Q: What does r²SCAN give for Fe$_5$Te$_4$ (C2/m, No. 12)?
A: The minimum Fe–Fe interatomic distance is 2.42 Å and the Fe–Te nearest-neighbor distance is 2.70 Å.

Q: What does r2SCAN+U give for LiFe(SeO4)Cl (P21/m)?
A: The average volume per atom is 14 Å³ per atom.

Task: estimate the r²SCAN result for La$_2$TaRh$_3$As$_4$ (P-4m2, No. 115).
Answer: Ta-site μ$_{spin}$ magnitude (incl. SOC) 0.34 μ_B and total spin magnetic moment with spin-orbit coupling 0.77 μB per formula unit

Q: What does r2SCAN+rVV10 give for La$_3$Rh$_3$Bi$_4$ (I-43d, No. 220)?
A: The average volume per atom is 26 Å³ per atom.

Q: What does r2SCAN+rVV10 give for Sn2Se2S (Cmc21)?
A: The centroid of the occupied S 3p PDOS (E$_F$ = 0) is -3.42 eV.

Q: What does r²SCAN give for Na$_2$Tl$_7$ (P-31m, No. 162)?
A: The formation energy from the elements is -0.1 eV per atom.

Task: estimate the HSE result for Na$_3$PrAc$_2$Te$_6$ (C2/m, No. 12) (remark: 4f levels left out).
Answer: computed electronic band gap 2.1 eV

Task: estimate the r²SCAN result for LaGaAl (Pnma).
Answer: electric field gradient V$_{zz}$ at La -3.66 ×10²¹ V/m², EFG asymmetry (La) 0.90, absolute value of the nuclear quadrupole coupling constant of lanthanum 18.2 MHz, highest La NQR frequency 3.57 MHz, electric field gradient V$_{zz}$ at Ga 5.61 ×10²¹ V/m² and EFG asymmetry (Ga) 0.28

Q: What does r²SCAN give for La$_8$CoSn$_2$ (C2/m, No. 12)?
A: The largest sphere-integrated spin magnetic moment is 0.47 μ_B.

Task: estimate the r²SCAN result for Hf3RhIr2 (P4/mmm).
Answer: Hf 5d contribution to N(E$_F$) in states per eV per Hf atom 0.61, Rh 4d contribution to N(E$_F$) in states per eV per Rh atom 0.52 and Ir 5d contribution to N(E$_F$) in states per eV per Ir atom 0.46

Q: What does r2SCAN+U give for GaVO2 (C2/m)?
A: The ρλ along the worst axis is 467 ×10⁻¹⁶ Ω m².

Task: estimate the r2SCAN+rVV10 result for HfNbS4 (P2/m).
Answer: imaginary dielectric function ε$_2$ (interband only) at 3 eV 5.1 and imaginary dielectric function ε$_2$ (interband only) at 5 eV 8.2